[DFT (PBEsol)] TiVO4 (P-421m): lowest ω_opt(Γ) (< 0 if imaginary) = 62.11 cm^-1
[SevenNet-0 (machine-learned potential)] LaAl2Pb2 (P-3m1): lowest ω_opt(Γ) (< 0 if imaginary) = 46.37 cm^-1
[PET-OMat-S (machine-learned potential)] Pb₃Sn₂Se₂Te₃ (Imm2, No. 44): lowest ω_opt(Γ) (< 0 if imaginary) = -70.94 cm^-1
[DFT (PBE)] ordered Ta₀.₄Nb₀.₆N (C2, No. 5): lowest ω_opt(Γ) (< 0 if imaginary) = 195.1 cm^-1